A Zn atom (bonded to 4 O; 2.72 Å from the defect) at an O vacancy (charge 0; the missing O was bonded to 2 In and 2 Zn; nearest metals In at 1.2 Å, Zn at 2.0 Å, In at 2.5 Å, Zn at 2.7 Å and Zn at 3.6 Å) in amorphous In-Zn oxide (In:Zn = 1:5) was studied in r²SCAN (remark: not checked against measurements; a learned potential made the glass; with the core hole its sign may differ), where its initial-state Zn 1s core-level binding energy shift relative to the Zn average in the defect-free film equals 0.31 eV and its initial-state Zn 1s core-level binding energy shift relative to the same atom in the defect-free structure equals 0.32 eV.

A Zn atom (bonded to 4 O; to 5 O without the defect; 2.58 Å from the defect) at an O vacancy with one H 4.0 Å away (charge -1; as H on metal; the missing O was bonded to 2 Ga and 2 Zn; the metals nearest to the vacant site are Ga at 1.3 Å, Zn at 1.8 Å, Zn at 2.0 Å, Zn at 3.1 Å and Ga at 3.6 Å) in amorphous multicomponent oxide with In, Ga and Zn cations in a mole ratio of 1:3:6 was studied in r²SCAN (remark: not checked against measurements; a learned potential made the glass; metals trap two of the electrons, and in HSE06 such forms are almost never as stable as charge +1; includes a lasting rearrangement of the glass; without the cell's charged background, about 0.2 eV higher per unit of positive charge; with the core hole its sign may differ), where its initial-state Zn 1s core-level binding energy shift relative to the Zn average in the defect-free film equals 0.08 eV and its initial-state Zn 1s core-level binding energy shift relative to the same atom in the defect-free structure equals 0.43 eV.

A Zn atom (bonded to 4 O; 3.38 Å from the defect) (the lower in shift of 2 such) at interstitial H (charge -1; as H on metal; nearest metals Zn at 1.7 Å, Zn at 1.8 Å, Zn at 2.4 Å, Zn at 3.0 Å and Zn at 3.3 Å) in a-In-Zn-O (cation ratio In:Zn = 1:3) was studied in r²SCAN (remark: not checked against measurements; a learned potential made the glass; it may ionize in a larger cell; usually not the lowest form at this charge; without the cell's charged background, about 0.2 eV higher per unit of positive charge; with the core hole its sign may differ), where its initial-state Zn 1s core-level binding energy shift relative to the Zn average in the defect-free film equals -0.15 eV and its initial-state Zn 1s core-level binding energy shift relative to the same atom in the defect-free structure equals -0.03 eV.

Within r²SCAN, a Zn atom (neighbours O at 1.97, 1.98, 2.02 and 2.10 Å; nearest metal Zn at 2.95 Å; 2.08 Å from the defect) at an O vacancy (charge +2; the missing O was bonded to 2 In and 2 Zn; nearest metals Zn at 2.1 Å, In at 2.3 Å, Zn at 2.5 Å, In at 3.0 Å and In at 3.6 Å) in a-In-Zn-O (cation ratio In:Zn = 1:1) (remark: not checked against measurements; a learned potential made the glass; includes a lasting rearrangement of the glass; without the cell's charged background, about 0.2 eV higher per unit of positive charge; with the core hole its sign may differ) is found to have an initial-state Zn 1s core-level binding energy shift relative to the Zn average in the defect-free film of 0.57 eV and an initial-state Zn 1s core-level binding energy shift relative to the same atom in the defect-free structure of 0.55 eV.

A Zn atom (bonded to 4 O and 1 H; to 4 O without the defect; 1.66 Å from the defect) at interstitial H (charge -1; as H on metal; nearest metals Zn at 1.6 Å, Zn at 1.7 Å, Zn at 2.8 Å, Zn at 2.8 Å and Ga at 3.0 Å) in amorphous multicomponent oxide with In, Ga and Zn cations in a mole ratio of 2:1:3 was studied in r²SCAN (remark: not checked against measurements; a learned potential made the glass; usually not the lowest form at this charge; without the cell's charged background, about 0.2 eV higher per unit of positive charge; with the core hole its sign may differ), where its initial-state Zn 1s core-level binding energy shift relative to the Zn average in the defect-free film equals -0.02 eV and its initial-state Zn 1s core-level binding energy shift relative to the same atom in the defect-free structure equals 0.06 eV.